Calculations on SnPtSe4 in P-3m1, trigonal with r²SCAN+rVV10 yield a calculated smallest direct gap of 1.200 eV.
With vdW-DF-cx, we obtain for Al2Se2Te in R3m, rhombohedral (remark: doubtful: it includes the strain energy of another functional's geometry) an energy of formation of -0.66 eV per atom.
With GGA-PBEsol, we obtain for Si3C2Ge in P3m1 an energy of formation of 0.17 eV per atom.
Calculations on ordered In0.5Ga0.5Sb in P3m1, trigonal with PET-OMat-S (machine-learned potential) yield an elastic constant C44 of 17.82 GPa, a Poisson's ratio (Hill average) of 0.273, a Vickers hardness (empirical estimate) of 3.162 GPa, a longitudinal speed of sound in a polycrystal of 3.548 km/s, a transverse speed of sound in a polycrystal of 1.983 km/s and an elastic Debye temperature of 204.1 K.
Calculations on TiO2(B) in C2/m, monoclinic with GGA-PBEsol yield a mean electron mass of 2.02 electron masses. Experiment gives TiO2 (anatase, I41/amd) an electron mass of 1 m_e (smallest effective mass, slightly oxygen-deficient).
With PET-OMat-S (machine-learned potential), we obtain for CoAuAs2S2 in P21, monoclinic a volume of 17.2 Å³ per atom.
With PET-OMAD-S+D3(BJ) (machine-learned potential), we obtain for InAl3Sb2As2 in C2, monoclinic (remark: without LO-TO splitting) a top optical phonon of 358 cm⁻¹.
With AIREBO (force field), we obtain for rhombohedral graphite (C) in R-3m (started as R-3m (form 2)) (remark: doubtful: it includes the strain energy of another functional's geometry) an energy relative to the P63/mmc structure of 0.14 meV/atom.